Computed values

InGaZnO4 in the amorphous state, O atom (neighbours Zn at 2.05 Å (which has 5 O), In at 2.12 Å (5 O), In at 2.18 Å (5 O), In at 2.27 Å (5 O); 2.72 Å from the defect) at an O vacancy holding one H (charge +1; as H on metal; the missing O was bonded to 3 In and 1 Zn; nearest metals In at 2.1 Å, In at 2.3 Å, In at 2.4 Å, Zn at 2.4 Å and Zn at 3.0 Å) by HSE06 ΔSCF on r2SCAN geometries (remark: not checked against measurements; a learned potential made the glass; without the cell's charged background, about 0.2 eV higher per unit of positive charge) => O 1s core-level binding energy shift relative to the O average in the defect-free film -0.02 eV